DFT results

- zinc-blende AlP (space group F-43m), interstitial Mg, charge +2, no free-carrier scattering, 1e20 defects/cm³: HSE06 (partly with r²SCAN force constants) + T-matrix and Boltzmann transport (remark: the same calculation in r2SCAN missed its lab check on dopants that give free carriers; the defect's scattering is probably a little low) loss of lattice thermal conductivity (LTC) at room temperature 40 %, defect-induced thermal resistivity at room temperature 6.3 m K/kW